DFT results

non-passivated (11-20) surface of 4H-SiC, C atom (bonded to H and 2 C; one of 2 alike) of intact adsorbed pyridine, coverage 0.93 per nm² by PBEsol ΔSCF on r2SCAN+rVV10 geometries (remark: not checked against measurements) -> C 1s core-level shift with respect to C with H and 2 C neighbors in free pyridine, mean over 2 such atoms -1.64 eV
bare (10-10) facet of hexagonal wurtzite ZnO, C atom (in C2H6Ga; bonded to 3 H and Ga; one of 2 alike) of the adsorbed product of the step GaMe3 → GaMe2* + Me*, coverage 0.75 per nm² by r2SCAN ΔSCF on r2SCAN+rVV10 geometries (remark: not checked against measurements; the product may have lower forms) -> C 1s core-electron binding energy shift (ΔCEBE) from C attached to 3 H and one Ga in gaseous Me3Ga -0.67 eV, C 1s initial-state shift with respect to C bound to 3 H and Ga in the gas-phase GaMe3 molecule 0.68 eV, C 1s core-level shift, final-state (screening) term, referenced to C bound to 3 H and Ga in gaseous Ga(CH3)3 -1.35 eV
fluorinated (001)-oriented m-HfO2 slab with 7.6 bridge-bonded F atoms per nm², C atom (bonded to 3 H and C) of intact adsorbed acetic acid, coverage 0.95 per nm² by PBEsol ΔSCF on r2SCAN+rVV10 geometries (remark: not checked against measurements; one of several forms of this termination; the surface is metastable, as it has a lower form) -> C 1s core-level shift with respect to C bound to 3 H and another C in gaseous AcOH -0.10 eV
Ru(0001)-p(2×2)-O (θ = 1/4, hcp sites), C atom (bonded to 2 H and 2 C) of intact adsorbed Si(nPr)(OMe)3, coverage 0.57 per nm² by RPBE ΔSCF on r2SCAN+rVV10 geometries (remark: not checked against measurements) -> core-level C 1s binding-energy shift (relative to C bonded to 2 H and 2 C in gaseous Si(nPr)(OMe)3, after adding the adsorbate-free surface's work function) -0.82 eV
hydroxylated α-cristobalite SiO2(101) (single silanols, 4.9 OH/nm²), C atom (in C10H29N4Ta; bonded to 3 H and N; one of 6 alike) of reacted Ta(NtBu)(NMe2)3 (turned into C10H29N4Ta (with H2 from the slab, on O)), coverage 0.61 per nm² by r2SCAN ΔSCF on r2SCAN+rVV10 geometries (remark: not checked against measurements; other products may be lower) -> core-level C 1s binding-energy shift (relative to C bonded to 3 H and N in gaseous Ta(NtBu)(NMe2)3, a mean over 6 such atoms) 0.63 eV, initial-state part of the C 1s shift (relative to C bonded to 3 H and N in gaseous Ta(NtBu)(NMe2)3, a mean over 6 such atoms) 1.14 eV, final-state (screening) part of the C 1s shift (relative to C bonded to 3 H and N in gaseous Ta(NtBu)(NMe2)3, a mean over 6 such atoms) -0.51 eV
hydroxylated α-Al2O3(0001) slab carrying 15.3 bridging OH groups per square nanometer of surface, C atom (in a molecule with no bond to the surface; bonded to 3 C and Ru; one of 2 alike) of intact adsorbed Ru(EtCp)2, coverage 0.73 per nm² by HSE06 ΔSCF on r2SCAN+rVV10 geometries (remark: not checked against measurements) -> core-level C 1s binding-energy shift (relative to C bonded to 3 C and Ru in gaseous Ru(EtCp)2) -0.85 eV
am-InGaZnO4 with a surface OH concentration of 6.9 per nm², C atom (in C4H13N2OTi; bonded to 3 H and N; one of 4 alike) of the adsorbed product of the step O-Ti(NMe2)3* + H2O → O-Ti(NMe2)2(OH)* + HNMe2 (earlier: Ti(NMe2)4 binds at O-H and loses NMe2 as HNMe2), coverage 0.86 per nm² by PBEsol ΔSCF on r2SCAN+rVV10 geometries (remark: not checked against measurements; one small patch, and a learned potential made the glass; the surface is metastable, as it has a lower form; the product may have lower forms) -> C 1s core-level shift vs. C bonded to 3 H and N in gas-phase Ti(NMe2)4, averaged over 8 such atoms -0.38 eV
hydroxylated monoclinic ZrO2 (-111) facet with 4.5 μ-OH groups per nm², C atom (bonded to 2 H and 2 C; one of 2 alike) of intact adsorbed BuOH, coverage 0.75 per nm² by r2SCAN ΔSCF on r2SCAN+rVV10 geometries (remark: not checked against measurements; a bond of the surface opens) -> core-level C 1s binding-energy shift (relative to C bonded to 2 H and 2 C in gaseous BuOH, a mean over 2 such atoms) -0.49 eV, initial-state part of the C 1s shift (relative to C bonded to 2 H and 2 C in gaseous BuOH, a mean over 2 such atoms) 0.58 eV, final-state (screening) part of the C 1s shift (relative to C bonded to 2 H and 2 C in gaseous BuOH, a mean over 2 such atoms) -1.07 eV
SiO2 on 4H-SiC(11-20), C atom (bonded to 4 Si at 1.86 to 1.90 Å; 3.2 Å from the defect's centre; 6.8 Å into the 4H-SiC from the other interface) at Si on C's site (charge 0; 6.8 Å into the 4H-SiC from the interface) in a stack by PBEsol ΔSCF on HSE06 geometries (remark: atoms' shifts narrowly missed their lab check; one small model of the interface) -> C 1s BE shift vs. the same atom without the defect -0.03 eV, C 1s chemical shift due to initial-state effects, relative to the same atom in the defect-free system 0.02 eV, final-state relaxation contribution to the C 1s BE shift vs. the same atom with no defect -0.05 eV
bare (111)-oriented copper surface, C atom (in C11H10Co2O5; bonded to O and Co) of the adsorbed product of the step CCTBA → CO* + C11H10Co2O5* (CCTBA dissociates at its Co-C bond), coverage 1.14 per nm² by r2SCAN ΔSCF on r2SCAN+rVV10 geometries (remark: not checked against measurements; the product may have lower forms) -> core-level C 1s binding-energy shift (relative to C bonded to O and Co in gaseous CCTBA, a mean over 6 such atoms, after adding the adsorbate-free surface's work function) -1.83 eV, initial-state part of the C 1s shift (relative to C bonded to O and Co in gaseous CCTBA, a mean over 6 such atoms, after adding the adsorbate-free surface's work function) 0.42 eV, final-state (screening) part of the C 1s shift (relative to C bonded to O and Co in gaseous CCTBA, a mean over 6 such atoms, after adding the adsorbate-free surface's work function) -2.25 eV
bare (111)-oriented iridium surface, C atom (in C7H9; bonded to H and 2 C, and to Ir of the surface; C-C 1.49 to 1.50 Å, C-surface Ir 2.12 Å) of the adsorbed product of the step Ru(EtCp)2 → Ru(EtCp)* + EtCp*, coverage 0.98 per nm² by r2SCAN ΔSCF on r2SCAN+rVV10 geometries (remark: not checked against measurements; the product may have lower forms) -> core-level C 1s binding-energy shift (relative to C bonded to H, 2 C and Ru in gaseous Ru(EtCp)2, the lower in binding energy of 2 such, after adding the adsorbate-free surface's work function) -0.34 eV, initial-state part of the C 1s shift (relative to C bonded to H, 2 C and Ru in gaseous Ru(EtCp)2, the lower in binding energy of 2 such, after adding the adsorbate-free surface's work function) 1.94 eV, final-state (screening) part of the C 1s shift (relative to C bonded to H, 2 C and Ru in gaseous Ru(EtCp)2, the lower in binding energy of 2 such, after adding the adsorbate-free surface's work function) -2.28 eV
gaseous trihydrido(trimethylamine)aluminium (AlH3(NMe3)), C atom (bonded to 3 H and N; one of 3 alike), isolated molecule by all-electron r2SCAN ΔSCF on r2SCAN+rVV10 geometries (remark: its lab check passed, but lacked some of these elements) -> ΔBE(C 1s) vs. gas-phase CH4 (reference C bonded to 4 H) 1.29 eV
bare anatase-phase TiO2 (101) substrate, C atom (in CH3; bonded to 3 H, and to Ti of the surface; one of 2 alike) of the adsorbed product of the step AlMe2* → AlMe* + Me* (earlier: AlMe3 monomer dissociates at its bond to Me), coverage 0.86 per nm² by HSE06 ΔSCF on r2SCAN+rVV10 geometries (remark: not checked against measurements; the product may have lower forms) -> C 1s photoelectron binding-energy shift ΔEb, taking C bonded to 3 H and Al in gaseous (CH3)3Al as zero -1.44 eV
β-Si3N4(0001) with 6.0 NH2 and 6.0 NH per nm², C atom (in a molecule with no bond to the surface; bonded to N and 2 C; C-N 1.35 Å, C-C 1.39 to 1.41 Å) of intact adsorbed benzotriazole, coverage 0.67 per nm² by HSE06 ΔSCF on r2SCAN+rVV10 geometries (remark: not checked against measurements) -> core-level C 1s binding-energy shift (relative to C bonded to N and 2 C in gaseous benzotriazole, 1.36, 1.39 and 1.41 Å from its heavy neighbours) -1.77 eV
TiN(111) with a complete NH monolayer at the would-be N positions, C atom (in C4H10AlO; bonded to 3 H and C; one of 2 alike) of the adsorbed product of the step N-H* + AlMe2(OiPr) → N-AlMe(OiPr)* + CH4, coverage 1.08 per nm² by r2SCAN ΔSCF on r2SCAN+rVV10 geometries (remark: not checked against measurements; an idealized termination; the product may have lower forms; the hole is probably overscreened in this small cell) -> core-level C 1s binding-energy shift (relative to C bonded to 3 H and C in gaseous AlMe2(OiPr), after adding the adsorbate-free surface's work function) -1.84 eV, final-state (screening) part of the C 1s shift (relative to C bonded to 3 H and C in gaseous AlMe2(OiPr), after adding the adsorbate-free surface's work function) -1.05 eV